DFT results

gas-phase ligand exchange Ir(acac)(CO)2 + Al(CH3)2Cl → IrCl(CO)2 + Al(acac)(CH3)2, acac: acetylacetonate by PBE0-D3(BJ)//ωB97X-D3(BJ) (remark: not checked against measurements) -> reaction enthalpy at 298 K -9.5 kJ/mol
SiH3(NEt2) adsorbed on Si(100)-(2×1), with one H on each dimer atom, non-dissociative adsorption, θ = 0.85 nm⁻² by ωB97M-V//r2SCAN+rVV10 (remark: not checked against measurements) -> adsorption energy (negative if bound) -0.59 eV
reaction [Fe(H$_{2}$O)$_{6}$]³⁺ + CH$_{4}$N$_{2}$S ⇌ [Fe(CH$_{4}$N$_{2}$S)(H$_{2}$O)$_{5}$]³⁺ + H$_{2}$O in aqueous solution, ligand, in any protonation state: thiourea by ωB97M-V/C-PCM//B3LYP-D4 with no outer waters (remark: the same calculation in ωB97M-V/SMD missed its lab check) -> log10 of the binding constant at 25 °C 6.3
gaseous CrOCl, name: chlorooxochromium by ωB97X-D3(BJ) -> harmonic wavenumber (mode 1 of 3 in ascending order) 139 cm-1, harmonic wavenumber (mode 2 of 3 in ascending order) 431 cm-1, harmonic wavenumber (mode 3 of 3 in ascending order) 1019 cm-1
molybdenite (MoS$_{2}$) [P6$_{3}$/mmc, No. 194], substitutional boron on the sulfur site by HSE06 (remark: may be too deep) -> transition level above valence band (0/-1) 0.10 eV, transition level below conduction band (0/-1) 1.34 eV
In$_{2}$O$_{3}$ in the amorphous phase, O atom (bonded to 3 In; to 4 In without the defect; 2.97 Å from the defect) at an O vacancy holding one H (charge +1; as H on metal; the missing O was bonded to 3 In; nearest metals In at 1.6 Å, In at 2.2 Å, In at 2.4 Å, In at 3.1 Å and In at 3.8 Å) by r2SCAN (remark: such values missed their lab check; a learned potential made the glass; includes a lasting rearrangement of the glass) -> quadrupole coupling C_Q of ¹⁷O 3.76 MHz, field-gradient asymmetry η 0.70
β-phase Si$_{3}$N$_{4}$(0001) with 6.0 NH$_{2}$ and 6.0 NH per square nanometre and HI adsorbed on it, non-dissociative adsorption, θ = 0.67 nm⁻² by ωB97M-V//r2SCAN+rVV10 (remark: not checked against measurements; at best metastable, as a reacted form is lower in r2SCAN+rVV10) -> adsorption energy (negative if bound) -0.27 eV
reaction Mo((CH3)3CN)2(N(CH3)2)2(NH)* + H* → Mo((CH3)3CN)2(N(CH3)2)(NH)* + HN(CH3)2* on Mo/N-terminated β-Mo2N(001) by rev-vdW-DF2 (remark: this method puts whole depositions too far uphill; the program warned about an electronic state) -> reaction energy (each species adsorbed separately) -1.53 eV
hydroxylated monoclinic HfO$_{2}$(001) surface (7.6 bridging OH/nm²), surface Hf atom (bonded to 6 O, and to N of the adsorbate; 0.9 Å below the adsorbate-free surface's top heavy atom) beside the adsorbed product of the step O-H* + Hf(NEtMe)4 → O-Hf(NEtMe)3* + HNEtMe, surface coverage 0.95 nm⁻² by HSE06 ΔSCF on r2SCAN+rVV10 geometries (remark: its lab check passed, but had no case like this; its calibration, in a metal, may not carry over; the product may have lower forms; less sure for a transition metal in a compound) -> core-level Hf 4f7/2 binding energy (from the vacuum level of the adsorbate-free surface, calibrated to one measured line) 21.38 eV
CH$_{2}$CH(CH$_{2}$)O* + O* → CH$_{2}$CH(CH)O* + OH* step on the (321) surface of Mo by optB88-vdW//rev-vdW-DF2 (remark: the same calculation in rev-vdW-DF2 missed its lab check) -> activation barrier from the separately adsorbed reactants 1.85 eV
one additional N atom incorporated in an amorphous MoN matrix, averaged over supercells, no ZPE correction by RPBE on rescaled r2SCAN geometries (remark: not checked against measurements; the glass itself settled at a saddle, which makes this unsure; a most stable site has a host atom moved to another place, and a lower one may have been missed; one hop may have a higher saddle; the chain of hops may not join up in DFT; leaves out a cell with no converged saddle; exchange with the host's own atoms wasn't searched, and may be easier; for H in metallic glasses such barriers are mostly above the measured ones; a learned potential made the glass) -> activation energy of diffusion 2.30 eV
AlMeCl2 adsorbed on hydroxylated monoclinic ZrO2(-111), with 4.5 bridging OH per nm², non-dissociative adsorption, θ = 0.75 nm⁻² by r2SCAN+rVV10 (remark: a bond of the surface opens) -> deformation energy of the surface 1.66 eV, deformation energy of the adsorbate 2.18 eV, interaction energy of the deformed adsorbate and surface -7.18 eV, nonlocal dispersion term of the adsorption energy -0.41 eV
amorphous In-Ga-Zn oxide (In:Ga:Zn = 1:1:4), H atom (neighbours Zn at 1.67 Å (which has 3 O), Zn at 1.79 Å (4 O); nearest O at 2.96 and 2.98 Å) at an O vacancy holding two H (charge +2; as one H on metal and a hydroxyl; the missing O was bonded to 4 Zn; nearest metals Zn at 2.0 Å, Zn at 2.3 Å, Zn at 2.3 Å, Zn at 2.3 Å and Zn at 3.5 Å) by LAK on r2SCAN geometries (remark: such values missed their lab check, which had only other elements; a learned potential made the glass) -> quadrupole coupling C_Q of ²H 0.047 MHz, field-gradient asymmetry η 0.62
wet-etch step in which F⁻(aq) cleaves the Si-Si bond of Si(GeH$_{3}$)$_{2}$(OH)-SiH$_{3}$ (cluster model of SiGe), 1 M etchant, 3 more waters treated explicitly, associative channel by r2SCAN-D4/SMD//B3LYP-D4 (remark: this method missed its lab check; in ωB97M-V/SMD it lies below a neighboring minimum, so is no barrier from that side) -> Gibbs energy of the third transition state relative to the separated reactants (H transfer, 25 °C) 43.1 kJ/mol
InGaZnO$_{4}$ in a low-density amorphous state at 5.53 g/cm³, Zn atom (with a share of the trapped electrons; neighbours O at 1.88 and 2.10 Å; nearest metal Ga at 2.50 Å; 1.52 Å from the defect) at an O vacancy (charge 0; the missing O was bonded to 2 In, 1 Ga and 1 Zn; nearest metals Zn at 1.5 Å, Ga at 1.6 Å, In at 2.3 Å, In at 2.6 Å and Zn at 3.8 Å) by HSE06 ΔSCF on r2SCAN geometries (remark: not checked against measurements; a learned potential made the glass) -> core-level Zn 2p binding-energy shift (relative to its element's mean in the defect-free film) 0.51 eV
an O vacancy near the interface of amorphous HfO2 on amorphous In2O3, 1.6 Å into the amorphous In2O3 from interface 2, total charge +1, reaction: H in the O vacancy → the vacancy + H on a nearby anion by HISS + transition-state theory with a kT/h prefactor (remark: one path at one site in one model; an end point may not be fully relaxed; the products have a lower arrangement; not checked against measurements) -> log10 of the zero-point-corrected reverse rate per second (at 125 °C) 8.7, log10 of the zero-point-corrected reverse rate per second (at 400 °C) 10.7
gaseous RhO(OH)2, name: dihydroxooxorhodium by CCSD(T)//ωB97X-D3(BJ) (remark: not checked against measurements) -> vertical ionization energy 10.21 eV, vertical electron affinity 1.81 eV
Si dangling bond back-bonded to three N atoms near the interface of Si$_{3}$N$_{4}$ on the polar faces of Al$_{0.25}$Ga$_{0.75}$N, 5.1 Å into the amorphous Si3N4 from interface 2, the N face, (000-1), of Al0.25Ga0.75N against Si3N4, total charge +1, reaction: Si-H + H on an anion → bare Si + H2 by HISS + transition-state theory with a kT/h prefactor (remark: one path at one site in one model; the H2 is bound to the site; not checked against measurements) -> log10 of the zero-point-corrected reverse rate per second (at 125 °C) 4.3, log10 of the zero-point-corrected reverse rate per second (at 400 °C) 8.1
N2 adsorbed on Ru(0001) precovered with 1.3 PhEt per nm², 1.59 nm² cell, PhEt: ethylbenzene by optB88-vdW//rev-vdW-DF2 (remark: the same calculation in rev-vdW-DF2 missed its lab check on clean surfaces; the clean surface's cell may differ in width) -> change in adsorption energy from the clean surface (positive if weaker) -0.01 eV
gas-phase dissociative ionization e⁻ + Si(NMe2)(OEt) → Si(NMe2) + OEt⁺ (rearranged) + 2 e⁻ by B2GP-PLYP-D3(BJ)//ωB97X-D3(BJ) (remark: not checked against measurements) -> thermochemical threshold energy at 0 K 10.85 eV
amorphous In-Zn-O with In:Zn = 1:3, O atom (of a hydroxyl; neighbours Zn at 2.02 Å (which has 4 O), In at 2.23 Å (6 O), In at 2.50 Å (6 O); H at 0.993 Å; 0.99 Å from the defect) at interstitial H (charge +1; as a hydroxyl; nearest metals Zn at 2.1 Å, Zn at 2.4 Å, In at 2.6 Å, In at 2.7 Å and Zn at 2.7 Å), 1 eV broadening applied, energy calibrant: measured ZnO peak by r2SCAN with a full core hole (remark: such values missed their lab check; a learned potential made the glass; includes a lasting rearrangement of the glass) -> onset of the O K-edge absorption (where the cross-section reaches 0.25 Mb) 532.95 eV, centroid of the O K-edge absorption (over 528 to 548 eV) 539.38 eV, peak energy of the O K-edge absorption (1st of 4 peaks) 534.9 eV, peak energy of the O K-edge absorption (2nd of 4 peaks) 537.3 eV, peak energy of the O K-edge absorption (3rd of 4 peaks) 539.9 eV, peak energy of the O K-edge absorption (4th of 4 peaks) 543.2 eV
amorphous oxide with a metal composition of In:Ga:Zn = 1:3:2, O atom (bonded to 1 In, 2 Ga and 1 Zn; 3.75 Å from the defect) at interstitial H (charge +1; as a hydroxyl; nearest metals Zn at 2.4 Å, Zn at 2.5 Å, Ga at 2.6 Å, Zn at 2.7 Å and In at 2.7 Å) by r2SCAN (remark: not checked against measurements; a learned potential made the glass; without the cell's charged background, about 0.2 eV higher per unit of positive charge; with the core hole its sign may differ) -> initial-state O 1s binding-energy shift (relative to its element's mean in the defect-free film) 0.79 eV, initial-state O 1s binding-energy shift (relative to the same atom without the defect) 0.44 eV
gaseous MoOCl4, name: tetrachlorooxomolybdenum by ωB97X-D3(BJ) -> Hirshfeld charge on the Mo atom 0.82 e, Hirshfeld charge on the O atom -0.21 e, Hirshfeld charge on each Cl atom -0.15 e
the gas-phase protolysis SiH2Cl2 + HI → SiH2ClI + HCl by ωB97X-D3(BJ) -> Si-Cl distance (reacting bond in the first reactant) 2.04 Å, Si-Cl Mayer bond order (reacting bond in the first reactant) 1.18, Hirshfeld charge on the Si in the first reactant 0.35 e, H-I distance (reacting bond in the second reactant) 1.61 Å, H-I Mayer bond order (reacting bond in the second reactant) 0.99